First-principles data

H-terminated Si(111) (one H per surface Si atom), band of the Si-H stretch of SiH bonded to three Si (the higher in wavenumber of 2 such; 2 modes per cell) at the reacting site after the step Si-H* + Hf(NEtMe)4 → Si-Hf(NEtMe)3* + HNEtMe, simulation cell of 1.2 nm²; GGA-PBEsol (remark: the product may have lower forms); mean length of the bonds involved in the stretch 1.508 Å
α-cristobalite SiO2(101) with 4.9 single silanols per nm², band of the antisymmetric Mo-Cl stretch of Cl bonded to Mo (the higher in wavenumber of 2 such; one mode per cell) at the reacting site before the step O-MoCl4* + H2O + H2O → O-MoCl3(OH)* + HCl + H2O (earlier: MoCl5 binds at O-H and loses Cl as HCl), 1.6 nm² cell; GGA-PBEsol; mean length of the bonds involved in the stretch 2.236 Å
(0001) surface of β-Si3N4 bearing 6.0 NH2 and 6.0 NH per square nanometer, band of the O-C stretch of CH3 bonded to O (3 modes per cell) at the reacting site after the step N-H* + Hf(OMe)4 → N-Hf(OMe)3* + MeOH, simulation cell of 1.5 nm²; rev-vdW-DF2 (remark: the product may have lower forms); mean length of the bonds involved in the stretch 1.401 Å